Calculated properties

Formula & Symmetry & System & Theory & Remark & Result \\
\hline
Ca2SiGeO6 & Pmc21 & - & LDA & - & direction-averaged hole mass mh (harmonic mean) 5.811 m_0 \\
MgZnO2 & P4/nmm & at 8 GPa & r2SCAN & - & relative change in volume ΔV/V0 -3.969 % \\
V2NiSi & P4/mmm & - & HSE06 & - & computed band gap 0.0 eV \\
AgGa2AsTe2 & I-4m2 & - & SevenNet-0 (machine-learned potential) & without LO-TO splitting & maximum zone-center phonon frequency (no LO-TO splitting) 215 cm⁻¹ \\
AlPS2TeSe & P1 & - & LDA & - & formation enthalpy -0.4 eV per atom \\
Li2ZnSi & F-43m & - & r2SCAN & - & computed band gap 0.5 eV \\
Y2CN2O2 & P6_3/mmc & ε_[0001] = +2.25%, uniaxial & r2SCAN & - & unit-cell edge length a 3.682 angstrom; unit cell dimension c 16.73 angstrom; calculated density 4.222 g/cm3; nearest-neighbor distance averaged over all atoms 1.793 angstrom; shortest bond length from O to its first coordination sphere 2.216 angstrom; longest O–neighbour distance in the first coordination sphere 2.350 angstrom \\
stannite Cu2HgGeS4 & - & (110) plane strained biaxially by -1% & r²SCAN+SOC & - & ΔE vs. the undeformed cell 1.717 meV per atom; average in-plane stress (tensile positive) -1.394 GPa \\
InAlGa2AsSb3 & Pm & - & r²SCAN+D3(BJ) & - & volume per atom 28 Å^3/atom \\
RbSi & P3m1 & - & MN15-L & - & DOS near EF (about ±0.2 eV) 0.421 states/eV per atom \\
Al4CO4 & Cmc21 & -0.5% biaxial strain in the (001) plane & PBEsol & - & ΔE vs. the undeformed cell 0.465 meV per atom; average in-plane stress (tensile positive) -1.199 GPa \\
Cr2Ga & I4/mmm & - & PBEsol & - & volume per atom 12 Å^3/atom \\
Ba4Si3O10 & I4/mmm & - & PBEsol & - & volume per atom 12 Å^3/atom \\
CsCuCdSe2 & Cmme & - & PBE0 & - & computed band gap 3.4 eV \\
InAl2P2Sb & Cm & - & PET-OMAD-S (machine-learned potential) & without LO-TO splitting & maximum zone-center phonon frequency (no LO-TO splitting) 429 cm⁻¹ \\
Zr2PbGeS6Se2 & Cm & P = 4.5 GPa & r²SCAN+D3(BJ) & - & unit-cell edge length a 13.12 angstrom; unit cell dimension b 3.635 angstrom; unit cell dimension c 10.57 angstrom; calculated density 5.352 g/cm3; nearest-neighbor distance averaged over all atoms 2.369 angstrom; shortest bond length from Ge to its first coordination sphere 2.342 angstrom \\